First-principles data

According to GFN1-xTB (tight binding), W4S5Se3 [Pm] (Pm order with 25% unlike pairs) has a relative energy taking the Pm atomic ordering with 35% unlike-species pairs as zero of 10.69 meV atom⁻¹. At the PBE level, Si3CGe2 [Imm2] (-2% uniaxial strain along [010]) shows a near-Fermi-level density of states (DOS, window half-width ≈ 0.2 eV) of 0.081 states/eV per atom, a total energy per atom referenced to zero strain of 4.503 meV atom⁻¹ and a tension-positive uniaxial stress of -4.077 GPa. At the PET-OMAD-S (machine-learned potential) level, orthorhombic Hf3ZrCAs3 [No. 38] shows a modulus of rigidity (Hill average) of 73.18 GPa and an isotropic Young's modulus in the Voigt–Reuss–Hill (VRH) scheme of 186.6 GPa. According to PBE, Sc2VC4 [Ibam] has a lattice parameter a of 7.730 Å, a lattice constant b of 8.580 Å and a lattice parameter c of 4.873 Å. According to r²SCAN+rVV10, hexagonal HfSe2 [No. 194] has an atomic volume of 25.3 Å3/atom. According to PET-OMAD-S+D3(BJ) (machine-learned potential), alpha-quartz SiO2 [P3221] (-0.5% biaxial strain in the (0001) plane) has a total energy per atom referenced to zero strain of 0.157 meV atom⁻¹ and a direction-averaged in-plane stress σ_ip (positive for tension) of -0.408 GPa. At the PBEsol level, hexagonal Mg2PBr [No. 187] (sheared by +1.5% between the [1-100] and [11-20] axes) shows a calculated direct band gap of 0.764 eV. At the PW91 level, hexagonal Ni6CSi2 [No. 189] shows a near-Fermi-level density of states (DOS, window half-width ≈ 0.2 eV) of 0.313 states/eV per atom. At the r²SCAN+rVV10 level, hexagonal HfS2 [No. 186] shows a calculated electronic band gap of 1.44 eV. Experiment gives HfS2 (P-3m1) a band gap of 1.96 eV (indirect). According to PBE, rhombohedral ZrSi4C5 [No. 160] has an E_f of -0.12 eV per atom. According to MACE-MPA-0 (machine-learned potential), tetragonal Zr2TiSiO8 [No. 119] has an elastic constant C44 of 53.66 GPa, a polycrystalline Poisson's ratio ν (Hill average) of 0.337, a v_L (polycrystal) of 8.082 km s⁻¹, a transverse elastic wave velocity in the polycrystal of 4.012 km s⁻¹ and a θ_D from the mean sound velocity of 584.4 K. According to PBEsol, tetragonal Ba2ZrSnO6 [No. 123] (uniaxially strained by +3% along [001]) has an ε_s of 42.9. At the SevenNet-l3i5 (machine-learned potential) level, orthorhombic Hf3NbO8 [No. 38] shows a softest optical mode frequency at q = 0 (negative if unstable) of 61.86 1/cm. At the r2SCAN level, tetragonal In4NP2Sb [No. 115] (sheared by +2.25% between the [001] and [100] axes) shows a total energy per atom referenced to zero strain of 1.456 meV atom⁻¹ and a τ_shear of 0.835 GPa. According to r2SCAN, trigonal VTaNb2N4 [No. 156] has a near-Fermi-level density of states (DOS, window half-width ≈ 0.2 eV) of 0.093 states/eV per atom. At the PBEsol level, a sheet of HfSeTe shows a vacuum work function of 4.81 eV.